Calculated properties

cubic TlTaF6 (thallium tantalum fluoride) [Fm-3m], (110) surface, film 10.0 angstroms in thickness
functional: GGA-PBEsol
ionization energy: 8.05 eV

PdZnF6 [R-3], (11-20) surface, 5.0 Å film
functional: WC
ionization energy: 8.45 eV

monoclinic As2O3 [C2], 2D slab, 4-layer-thick film
functional: HSE12s
ionization energy: 6.70 eV

Hf2ZrS2Se4, neutral S-on-Se antisite (next to 2 Hf and 1 Zr) in a sheet, simulation box of 27 atoms
functional: rVV10
ionization energy: 5.91 eV

trigonal Rb2RhF6 (rubidium rhodium fluoride) [P-3m1], (11-20) surface, film 11.8 angstroms in thickness
functional: r²SCAN
ionization energy: 6.22 eV

rhombohedral ordered Cd0.25Zn0.75S [R3m], (11-20) surface, film 7.7 angstroms in thickness
functional: r²SCAN
ionization energy: 6.36 eV

hexagonal Cd3S2Te [P6_3mc], (10-10) surface, film 11.1 angstroms in thickness
functional: HSE
ionization energy: 5.58 eV

orthorhombic BaAu2GeTe4 [I222], (010) surface, film 4.0 angstroms in thickness
functional: GGA-PBEsol
ionization energy: 5.20 eV

hexagonal ScInS2 (scandium indium sulfide) [P6_3/mmc], (11-20) surface, film 7.3 angstroms in thickness
functional: AM05
ionization energy: 4.36 eV

rhombohedral Ba4N2HBr [R-3m], (11-20) surface, film 6.0 angstroms in thickness
functional: LDA
ionization energy: 1.79 eV

orthorhombic MgGaNO [Pca2_1], (100) surface, film 14.0 angstroms in thickness
functional: HISS
ionization energy: 6.08 eV

BeHgZnTe3 [Imm2], (010) surface, 4.3 Å film
functional: r²SCAN
ionization energy: 5.18 eV

tetragonal Pb4SSe2Te [P4/mmm], (110) surface, film 6.2 angstroms in thickness
functional: r2SCAN+rVV10
ionization energy: 4.33 eV

SrThBr6 [Pmma], sheet, 2 layers
functional: r2SCAN+D3(BJ)
ionization energy: 6.97 eV

monoclinic TiSnPtS6 (titanium tin platinum sulfide) [Cm], 2D slab, 1-layer slab
functional: HSE
ionization energy: 6.77 eV

NaCaP [F-43m], (110) surface, 14.2 Å film
functional: r2SCAN+D3(BJ)
ionization energy: 3.95 eV